Computed values

NaSbF4 (space group R-3m, rhombohedral)
functional: PET-MAD-S 1.6 (machine-learned potential)
bulk elastic modulus: 56 GPa

Zr3HfSi3Ge (space group Pm, monoclinic)
functional: MACE-MPA-0 (machine-learned potential)
bulk elastic modulus: 145 GPa

LiRbS (space group P63/mmc, hexagonal), on the lattice of KLiS
functional: PET-OMAD-S+D3(BJ) (machine-learned potential)
bulk elastic modulus: 47 GPa

LiNaClBr (space group R3m, rhombohedral)
functional: PET-MAD-S 1.6 (machine-learned potential)
bulk elastic modulus: 28 GPa

NiCoFe2 (space group P-6m2, hexagonal)
functional: MEAM (force field)
bulk elastic modulus: 194 GPa

Al2InP3 (space group P3m1, trigonal)
functional: GGA-PBE
bulk elastic modulus: 74 GPa

InGa3Se3S (space group P3m1)
functional: PBE+D3(BJ)
bulk elastic modulus: 30 GPa

Co2IrTa (space group P4/mmm, tetragonal)
functional: SevenNet-0 (machine-learned potential)
bulk elastic modulus: 227 GPa

Zr3Sr2BaO9 (space group P4/mmm, tetragonal)
functional: rigid-ion Morse (force field)
bulk elastic modulus: 181 GPa

Ni8MoV3 (space group C2/m, monoclinic)
functional: MACE-MPA-0 (machine-learned potential)
bulk elastic modulus: 223 GPa

PtSi (space group Pm-3m, cubic), on the lattice of CoSi
functional: GGA-PBEsol
bulk elastic modulus: 740 GPa

Al3P2As (space group C2221)
functional: PET-MAD-S 1.6 (machine-learned potential)
bulk elastic modulus: 75 GPa